At the optPBE-vdW level, tetragonal ordered La2Pt3Zn0.5Hg0.5Sn4 [I-42m] (remark: doubtful: the cell and its end members may not have kept one structure) shows an enthalpy of mixing ΔH_mix from the P-4m2 end members La2Pt3ZnSn4 and La2Pt3HgSn4 of -2.151 meV/atom.